DFT results

PBEsol predicts that a neutral Mg vacancy in MgGeP2 (P-4m2) (32-atom cell) has a calculated highest occupied to lowest unoccupied eigenvalue gap of 0.000 eV.

r2SCAN+rVV10 predicts that a (112̄0)-oriented surface of Zr₂Ni₃CuGa₂ (P3m1) (t_film = 8.2 Å) (remark: doubtful: it includes the strain energy of another functional's geometry) has a surface formation energy of 2.29 J m⁻².

PET-OMAD-S (machine-learned potential) predicts that a neutral zinc-on-tellurium antisite defect (Zn_Te) in ordered Cd₀.₅Zn₀.₅Se₀.₅Te₀.₅ (R3m) (relative to the pure elements, supercell of 28 atoms) has a formation energy of 1.86 eV.

HSE12 predicts that HfPd₉Sn₂ (P4/mmm) has an electronic density of states near the Fermi level (within about 0.4 eV) of 0.156 states/eV per atom.

PBEsol gives a bismuth dopant on a tantalum site (Bi_Ta) (next to 4 Ta and 12 V) in HfTa₃V₈ (P3m1) (16.7% Bi doping) an electronic density of states near the Fermi level (within about 0.4 eV) of 1.167 states/eV per atom.

PET-OMat-S (machine-learned potential) predicts that a (110)-oriented surface of Co₃Ni₂Si₅ (P4/mmm) (t_film = 7.9 Å) has a surface formation energy of 0.73 J m⁻².

r²SCAN gives a neutral missing strontium atom (V_Sr) (10-fold site) in Sr₃AlO₄H (I4/mcm) (relative to the pure elements, supercell of 36 atoms) a formation energy of 8.65 eV.

r2SCAN+D3(BJ) gives TiPdAu₆ (C2/m) an electronic density of states near the Fermi level (within about 0.4 eV) of 0.552 states/eV per atom.

r²SCAN predicts that a (110)-oriented surface of B2 AlY (t_film = 15.1 Å) (remark: doubtful: it includes the strain energy of another functional's geometry) has a surface formation energy of 1.13 J m⁻².

r²SCAN predicts that a strontium dopant on a niobium site (Sr_Nb) in A15 Nb₃Pt (Pm3̄n) (substituted fraction x = 1/24) has a cell parameter a of 5.205 Å, an average distance from the dopant site to its 14 nearest neighbors of 3.107 Å and a ΔV/V (per-atom volumes) of 1.972 %.

PBEsol gives Y₅NiSe₄ (I4/m) a softest optical mode frequency at q = 0 (negative if unstable) of 77.99 cm^-1.

PBEsol gives Cr4Fe (C2/m) a cell volume per atom of 11.0 Å^3/atom.

HSE12s predicts that a (010)-oriented surface of ordered Hf₀.₅Zr₀.₅WC₂ (C2/m) (t_film = 7.9 Å) has a calculated energy gap of 0.00 eV.

r²SCAN gives P substituting for Se (site 2 of 6) in BiAs3Se6 (P21/m) (1 in 24) a cell parameter a of 11.69 Å, a unit-cell edge length b of 3.820 Å, a c-axis length of 12.63 Å, an average distance from the dopant site to its 3 nearest neighbors of 2.508 Å and a ΔV/V (per-atom volumes) of -0.171 %.

PET-OMat-S+D3(BJ) (machine-learned potential) gives a neutral H interstitial in Y2GeCl2 (R-3m) (35-atom cell, from the pure elements) a formation energy of 0.13 eV.

HSE12+SOC gives Hf2Sn2Ge4SO15 (Cm) (far pair) (remark: doubtful: it includes the strain energy of another functional's geometry) an energy of the pair relative to the two isolated defects of -0.631 eV.

PBEsol gives CdAlInO₄ (Imma) a K_0 of 156 GPa.

r²SCAN predicts that a thin film exposing the (010) face of RbAg₂Cl₃ (roughly 8 angstroms thick, using the ordered phase's crystallographic axes, outermost silver atoms replaced by gold) has an ionization potential of 5.20 eV.

PBEsol predicts that a (112̄0)-oriented surface of CoPt₃Ni₃ (R3m) (t_film = 5.3 Å) has a mean distance to the closest neighbouring atom of 2.409 Å, a separation of the film's two opposite outermost atomic planes of 4.036 Å and a shortest interatomic distance of 2.307 Å.

MS-PBEl gives YFe₄As₂ (P4₂/mnm) (remark: doubtful: it includes the strain energy of another functional's geometry) a ΔE_f of -0.38 eV/atom.

BEEF-vdW predicts that a neutral missing tin atom (V_Sn) in CsRbSn₂O₃ (R3̄m) (28-atom simulation cell) (remark: doubtful: the moment doesn't fit the electron count, so bands are partly filled on this k-mesh) has a M_tot per cell of 0.604 Bohr magnetons and a largest local magnetic moment (spin contribution) of 0.046 Bohr magnetons.

WC gives a (110)-oriented surface of ordered AlP₀.₅As₀.₅ (I4̄2d) (t_film = 9.8 Å) a calculated E_g (direct) of 1.251 eV.

PBEsol predicts that TcSi (P2₁3) has an electronic density of states near the Fermi level (within about 0.4 eV) of 0.680 states/eV per atom.

LDA gives a (101̄1)-oriented surface of Ta₃C₂ (R3̄c) (t_film = 9.0 Å) a WF of 4.00 eV.